* LaCu4Ag2 [I4/mmm]: DFT (PBEsol) (remark: without LO-TO splitting) top zone-centre optical mode 253 cm⁻¹